Calculated properties

At the r2SCAN+U level, monoclinic ScCoMgCu4Cs4F24 (P2/m, monoclinic) shows a volumetric mass density of 4.13 g cm⁻³ and a formation energy with respect to competing phases of 26 meV/atom.
At the r2SCAN level, triclinic SrRu2SiBi2 (P1, triclinic) shows a volume per atom of 24.1 Å³ per atom.
At the r2SCAN+rVV10 level, orthorhombic ZrSc2Y2P3 (C2221, orthorhombic) shows a volumetric mass density of 4.80 g cm⁻³, a formation energy with respect to competing phases of 95 meV/atom, an atomization energy per atom of 5.53 eV per atom and a N(E_F) of 0.41 per eV per atom.
At the the learned potential PET-OMATPES, at its own relaxed structure and not DFT's level, tetragonal Nb2CeSb4 (P4/nmm, tetragonal) shows a V_0 (MLIP-relaxed structure) of 24.66 Å³ per atom, an E_f (MLIP energies, MLIP-relaxed geometries) of -0.406 eV per atom and an energy relative to competing phases from a machine-learning potential at its own optimized geometries of 239 meV/atom.
At the r2SCAN+U level, CaLa3Mn2TiNbO12 (P1) shows a volumetric mass density of 5.81 g cm⁻³ and a formation energy with respect to competing phases of 8 meV/atom.
According to r2SCAN+rVV10, orthorhombic BeSi2O5 (Aem2, orthorhombic) has a volume per atom of 11.4 Å³ per atom.
At the r2SCAN+rVV10 level, CsCe(BO3)(CO3) (P-1) shows an incompressibility of 65 GPa.
At the r2SCAN level, tetragonal W5SrSi3 (P4mm, tetragonal) shows a volumetric mass density of 11.51 g cm⁻³, a formation energy with respect to competing phases of 175 meV/atom, an atomization energy per atom of 6.23 eV per atom and a N(E_F) of 0.42 per eV per atom.